{"formula": "amorphous Al2O3 between Mo(110) electrodes with 6.2 more O per nm²", "case": "added Nb atom (bonded to 5 O at 2.02 to 2.15 Å and 1 Mo at 3.13 Å; 2.1 Å into the amorphous Al2O3 from the electrode's outer plane) at Nb on Al's site (2.1 Å into the amorphous Al2O3 from the electrode's outer plane) in a stack", "xc": "r2SCAN ΔSCF", "remark": "atoms' shifts narrowly missed their lab check; one small model of the interface; the stack has a lower, rebuilt form; a final state screened by an electron from the metal, up to 1 eV under the poorly screened one; the oxide's binding energies are probably too high", "Nb 3d binding energy relative to gas-phase NbF5 (solid referenced to the Fermi level, gas to the vacuum level) [eV]": -12.87}